Computed values

| Compound | Space group | Method | Result |
|---|---|---|---|
| BaMgGe | No. 194 | HSE06 hybrid DFT | computed VBM–CBM gap 0.2 eV |
| C-type CrP3O9 | Cc | r²SCAN+U | Bader partial charge averaged over Cr sites 2.04 e; Bader partial charge averaged over P sites 3.91 e; Bader partial charge averaged over O sites -1.53 e |
| hafnium oxysulfide | No. 129 | HSE06 hybrid DFT | computed direct band gap 1.99 eV; computed band-gap energy (incl. SOC) 1.87 eV; computed spin-orbit-corrected direct band-gap energy 1.87 eV |
| NiTiSnSe3 | P21/m | r²SCAN+rVV10 | solar absorptance α_s (opaque) 56 %; light transmittance τ_v of a 10 nm layer 33 %; hyperbolic bandwidth 0.00 eV; ⟨ε_2^inter⟩ (800–2500 nm) 16 |